Simulation summary

At the r²SCAN level, Tm3CuO6 [P-1] shows a shortest Cu–O bond length of 1.83 angstrom and a shortest Tm–O bond length of 2.16 angstrom.
At the r²SCAN level, TiZnSb [P4/nmm] shows a density of electronic states at ε_F of 0.40 per eV per atom.
According to r²SCAN, AuGaOY4 [Cmcm] has a CIE L* of 77, an a* coordinate in CIELAB color space of 1, a CIELAB b* (+ yellow, − blue) of 4 and a C* (CIELAB color) of 4.
At the r²SCAN level, As4Hf3NiPd3 [Pm] shows a density of electronic states at ε_F of 0.080 per eV per atom.
According to r2SCAN+rVV10, Bi4Sc3Sr2 [P2_1/c] has a saturation magnetic polarisation J_s of 0.045 T and a spin polarization P at the Fermi energy of 95 %.
At the r²SCAN level, HSSm [P-6m2] shows a shortest Sm–H bond length of 2.22 angstrom and a shortest Sm–S bond length of 2.93 angstrom.
According to r2SCAN+U, NiBO3 [R-3c] has a density of electronic states at ε_F of 0.20 per eV per atom.
According to r²SCAN, Cu4F2La3P4 [I4/mmm] has a volume-normalised absorption cross-section of a small spherical particle in water over 400–700 nm of 12 μm²/μm³ and a volume-normalised absorption cross-section of a small spherical particle in water over 700–1350 nm of 4.2 μm²/μm³.
At the r²SCAN level, CaH6KN3 [P2_1/c] shows a K/μ of 1.73, a speed of longitudinal sound waves of 4.29 km s⁻¹, a transverse sound velocity of 2.45 km s⁻¹, a mean sound velocity v_m of 2.72 km s⁻¹, a Debye temperature θ_D of 365 K and a κ_min of 1.0 W/m·K.
At the r²SCAN level, Fe2MnRh [I-4m2] shows a n(Mn 3d) per atom summed over filled states of 5.5, a DOS-weighted average of E − E_F over occupied Mn 3d states of -3.37 eV, a n(Fe 3d) per atom summed over filled states of 6.7, a DOS-weighted average of E − E_F over occupied Fe 3d states of -2.96 eV, a n(Rh 4d) per atom summed over filled states of 8.4 and a DOS-weighted average of E − E_F over occupied Rh 4d states of -3.11 eV.
According to r2SCAN shifted to the HSE06 gap, NaO10Te4Y [P4_2/nbc] has a n_o(589 nm) of 1.92 and a refractive index n in the crystallographic c direction at λ = 589 nm of 2.08.
At the r²SCAN level, As2GaK2Li [Cmce] shows an average QTAIM atomic volume of K of 22.8 Å^3, an average QTAIM atomic volume of Li of 3.8 Å^3, an average QTAIM atomic volume of Ga of 17.1 Å^3 and an average QTAIM atomic volume of As of 40.9 Å^3.